Computed values

crystal  system  theory  remark  length of the new H-O bond in the product [Å]  length of the new As-Si bond in the product [Å]
methylated amorphous SiO2 (a model of SiOCH), with 2.8 Si-CH3 and 1.4 OH per nm²  reaction AsH3 → AsH2* + H* (with the H going to the surface's O, opening one of the surface's Si-O bonds), 1.45 nm² cell  r²SCAN+rVV10  one patch of a glass that a learned potential made; the slab may have a lower form  0.96  2.34